DFT results

Compound, System, Functional, Remark, Transition level above valence band of Si (0/-1) [eV], Transition level below conduction band of Si (0/-1) [eV], Transition level above valence band of amorphous SiO2 (0/-1) [eV], Transition level below conduction band of amorphous SiO2 (0/-1) [eV], Transition level above valence band of Si (-1/-2) [eV], Transition level below conduction band of Si (-1/-2) [eV]
Si vacancy near the interface of SiO2 on Si(001) under 1.5% biaxial tension, "depth 2.1 Å in Si (interface 1), site coordinated by 4 Si", HSE06, one site in one model; one charge is only metastable; the defect moves or rebonds away from this site; includes a wider rearrangement of the stack; a lower state of another sort isn't counted; this method missed its lab check, 1.05, -0.18, 4.57, 2.91, 1.08, -0.21